A sheet of BiSbSe3 was studied in HSE06@PBE, where its ionisation energy equals 5.96 eV.

a HgGeSe2(100) slab [Pmn21, #31] (3.9 Å thick film) was studied in PW91, where its ionisation energy equals 5.55 eV.

Within DFT (PBEsol), an ordered Hf0.5Ti0.5O2(001) slab [P2/c, #13] (10.1 Å thick film) is found to have an ionisation energy of 6.09 eV.

Within DFT (PBEsol), a rocksalt BaO(001) slab (13.7 Å thick film) is found to have an ionisation energy of 3.14 eV. Experimentally, BaO (Fm-3m) has an ionisation energy of 5 eV (photoemission threshold).